zinc-blende aluminium phosphide (space group F-43m), Ga on the Al site (Ga_{Al}), electrically neutral by r2SCAN -> distance between Ga and its 4 nearest P neighbours 2.37 angstrom, stretching force constant between gallium and each of its 4 nearest phosphorus atoms 5.8 eV/Å²
aqueous conversion of [Pt(C3H2O4)(H2O)2] (square planar, singlet, ligand bound by 2 carboxyl O) to [Pt(C3H3O4)(OH)(H2O)2] (square planar, singlet, ligand bound by 1 carboxyl O, protonated at carboxyl O), balanced by liquid water; ligand, in any protonation state: malonate by LC-ωPBE-D3(BJ)/SMD//B3LYP-D4 with no outer waters (remark: not checked against measurements; a structure keeps a stray imaginary mode) -> standard ΔG at 25 °C 35.2 kJ mol⁻¹
the aqueous cleavage of the Si-H bond of Si(NH2)3-H (a cluster model of hydrogen-rich nitride or polysilazane) by OH⁻, 3 further explicit waters, etchant at 1 mol/L, an alternative to the lowest path found, associative path by ωB97M-V/SMD//B3LYP-D4 (remark: this method missed its lab check) -> effective activation Gibbs energy at 25 °C (maximum rise above the lowest preceding minimum, reactants included) 63.8 kJ mol⁻¹
CHCHC(CHC)CHCH on Ni(111) by rev-vdW-DF2 -> shortest C–Ni bond length between adsorbate and surface 1.80 angstrom, longest intra-adsorbate C-C bond length 1.46 angstrom
HF2⁻-mediated Ge–Si bond scission in the SiGe model cluster Ge(SiH3)(OH)2-SiH3 in water, 3 additional explicit H₂O, etchant at 1 mol L⁻¹, associative reaction path by r2SCAN-D4/SMD//B3LYP-D4 (remark: this method missed its lab check) -> relative Gibbs energy of the post-reaction complex (25 °C, separated reactants as zero) -25.4 kJ mol⁻¹
amorphous phase of In-Ga-Zn-O with 1:2:1 cation stoichiometry, Zn atom (neighbours O at 1.90, 1.96, 2.07 and 2.34 Å; nearest metal Ga at 3.04 Å; 2.32 Å from the defect) at an O vacancy (charge +1; the missing O was bonded to 1 In, 2 Ga and 1 Zn; nearest metals Ga at 1.8 Å, Zn at 2.3 Å, Ga at 2.4 Å, In at 2.5 Å and Ga at 3.6 Å) by LAK on r2SCAN geometries (remark: a learned potential made the glass; this form is never the stable one in HSE06) -> spin-up minus spin-down s-electron count in the atomic PAW sphere 0.004 electrons, p-orbital spin population in the atom's PAW sphere 0.007 electrons, d spin density integrated over the atom's PAW sphere 0.007 electrons
N_O in low-density a-InGaZnO4 (4.75 g/cm³), O site, original bond lengths 1.80 Å (Ga), 1.91 Å (Zn), 2.10 Å (Zn) by HISS (remark: a learned potential made the glass; not checked against measurements, and a related check on crystals missed; a single hole may be bound too weakly; one site in one model) -> effective correlation energy U 1.21 eV
OH-terminated amorphous TiO2 (4.1 OH nm⁻²), MoO2Cl2 adsorbed on a full inhibitor layer of ethanol (bound by EtOH + OH* → C2H5O* + H2O; 4.1 per nm²), less one molecule per cell,, 1.46 nm² supercell by transition-state theory on ωB97M-V//r2SCAN+rVV10 (remark: not checked against measurements; one patch of a glass that a learned potential made; with estimated vibrations) -> Arrhenius E_des for intact molecular desorption at 400 °C 1.34 eV, 250 °C rate constant for desorption as the intact molecule, as log10(k/s⁻¹) 5.0, 400 °C rate constant for desorption as the intact molecule, as log10(k/s⁻¹) 7.9, 550 °C rate constant for desorption as the intact molecule, as log10(k/s⁻¹) 9.7
Zr3Al (space group Pm-3m), interstitial Al (Al_{i}) by LAK + defect scattering theory (remark: not checked against measurements; a host atom left its site as it relaxed; another form has nearly the same energy) -> residual resistivity per atomic percent in the dilute limit 51.5 μΩ cm per at.%
the reaction Al(N(CH3)2)2(CH3)* → Al(N(CH3)2)2* + CH3* on Al-terminated Al3Ti(110) by optB88-vdW//rev-vdW-DF2 (remark: this method puts whole depositions too far uphill) -> ΔrE for separately adsorbed species 0.36 eV
Cu2O(100) with 5.6×10¹⁴ cm⁻² bridging OH (copper native oxide model), tricarbonyl(trimethylenemethane)ruthenium adsorbed on a full inhibitor layer of butanethiol (bound by BuSH + OH* → C4H9S* + H2O; 5.6 per nm²), less one molecule per cell,, 1.43 nm² supercell by HSE06-D3(BJ)//r2SCAN+rVV10 (remark: not checked against measurements) -> energy of molecular adsorption, with negative values meaning bound -0.54 eV
clean Cu(111), reaction RuO4 → RuO3* + O* at a full inhibitor layer of butylphosphonic acid (bound by BuPO3H2 → PC4H10O3* + ½ H2; 5.4 per nm²), 1.48 nm² supercell, gas pressure 10 Pa by transition-state theory on r2SCAN+rVV10 (remark: not checked against measurements; a higher saddle may lie on the way; from a constrained structure, not a true saddle; the adsorbed precursor is ionized, so this holds only at about one per cell; the inhibitors move aside, over an unknown barrier; the product can fall back, so it assumes a further step that takes 1 s; with estimated vibrations) -> log10(net TOF / s⁻¹) at 150 °C, without competing reactions -18.5, log10(net TOF / s⁻¹) at 250 °C, without competing reactions -17.3, log10(net TOF / s⁻¹) at 350 °C, without competing reactions -16.5